With HSE06 on r2SCAN geometries, we obtain for an O atom (bonded to 4 In; 2.74 Å from the defect) at an O vacancy holding two H (charge +2; as one H on metal and a hydroxyl; the missing O was bonded to 4 In; nearest metals In at 2.1 Å, In at 2.2 Å, In at 2.3 Å, In at 2.7 Å and In at 3.6 Å) in amorphous 4:1:1 indium-gallium-zinc oxide (remark: such values missed their lab check; a learned potential made the glass; includes a lasting rearrangement of the glass) a ¹⁷O NMR quadrupolar coupling parameter C_Q of -1.41 MHz.